- surface reaction MoOI_ads → MoO_ads + I_ads on single-crystal Mo(110): r2SCAN+rVV10//rev-vdW-DF2 (remark: this method puts whole depositions too far uphill) reaction energy for separately adsorbed reactants and products 0.25 eV
- reaction Ru(chd)* + O* → Ru* + cyclo[CH(O)CH2CH2CHCHCH]* on Ru(10-15), chd: 1,3-cyclohexadiene: r2SCAN+rVV10//rev-vdW-DF2 (remark: this method puts whole depositions too far uphill) reaction energy for separately adsorbed reactants and products 1.45 eV